Simulation summary

Compound, Symmetry, Theory, Density [g/cm³], Cohesive energy [eV/atom], experimental value
monoclinic InLaSe3, No. 12, r2SCAN+rVV10, 5.60, 4.43, "InLaSe3 (hexagonal): density = 5.78 g/cm³ (directly measured density, not X-ray)"